Simulation summary

V$_{2}$Cr$_{4}$Ga$_{3}$N$_{3}$ (Cmcm, orthorhombic), element: N, hole: whole by r2SCAN, with a whole hole (remark: may be 1 to 2 eV off in a magnet with no gap) → N K-edge energy at the first inflection point (full core hole) 397.6 eV, position of the first N K-edge XANES peak (full core hole) 399.6 eV, N K-edge XANES main peak position with a full core hole 399.6 eV